{"formula": "MgSc₃N", "sg": "P1, no. 1", "case": "neutral Sc vacancy (VSc) (site 3 of 6), 30-atom supercell, referenced to the pure elements", "xc": "DFT (PBEsol)", "E_form [eV]": 1.58}
{"formula": "HfSnS₂Te₂", "sg": "P3m1, no. 156", "case": "neutral Te-on-Sn antisite defect (TeSn) (next to 6 Te), 36-atom supercell, referenced to the pure elements", "xc": "HSE06+D3(BJ)", "remark": "doubtful: it includes the strain energy of another functional's geometry", "E_form [eV]": 0.77}
{"formula": "Mo3Cr2N5", "sg": "P-6m2", "case": "neutral C interstitial, 40-atom cell, from the pure elements", "xc": "PET-MAD-S 1.6 (machine-learned potential)", "E_form [eV]": 3.50}
{"formula": "TaNb₂Rh₃", "sg": "P4/mmm, no. 123", "case": "neutral O interstitial (Oᵢ), 24-atom supercell, referenced to the pure elements", "xc": "DFT (PBEsol)", "E_form [eV]": -2.42}
{"formula": "ordered GaP₀.₅Sb₀.₅", "sg": "P1, no. 1", "case": "neutral P-on-Ga antisite defect (PGa) (site 5 of 6), 24-atom supercell, referenced to the pure elements", "xc": "r2SCAN meta-GGA", "E_form [eV]": 2.25}
{"formula": "HfTeHI", "sg": "R3m, no. 160", "case": "neutral Te-on-I antisite defect (TeI), 28-atom supercell, referenced to the pure elements", "xc": "rVV10", "E_form [eV]": 1.35}
{"formula": "Pd12AgSn3", "sg": "P4/mmm", "case": "neutral B interstitial, 32-atom cell, from the pure elements", "xc": "PET-OMat-S (machine-learned potential)", "E_form [eV]": -0.35}
{"formula": "Al₆AsSb₅", "sg": "Cm, no. 8", "case": "neutral Sb-on-Al antisite defect (SbAl) (site 3 of 6), 48-atom supercell, referenced to the pure elements", "xc": "DFT-LDA", "remark": "doubtful: it includes the strain energy of another functional's geometry", "E_form [eV]": 1.70}
{"formula": "Rh₄PdAl₅", "sg": "P4/mmm, no. 123", "case": "neutral Pd-on-Rh antisite defect (PdRh) (site 2 of 2), 40-atom supercell, referenced to the pure elements", "xc": "DFT (PBEsol)", "E_form [eV]": 0.56}
{"formula": "Cr2GaSe4", "sg": "Fd-3m", "case": "neutral Ga-on-Se antisite, 28-atom cell, from the pure elements", "xc": "r2SCAN meta-GGA", "E_form [eV]": 2.27}
{"formula": "TaWCN", "sg": "P6̄m2, no. 187", "case": "neutral Ta vacancy (VTa), 32-atom supercell, referenced to the pure elements", "xc": "DFT (PBEsol)", "E_form [eV]": 4.03}
{"formula": "Hf2Sn2S5Se3", "sg": "Pm", "case": "neutral Sn-on-S antisite (site 2 of 5), 24-atom cell, from the pure elements", "xc": "r²SCAN+D3(BJ)", "remark": "doubtful: the cells may differ in a second way, such as a distortion that only some of them made, so their differences needn't come from the stated change", "E_form [eV]": 4.25}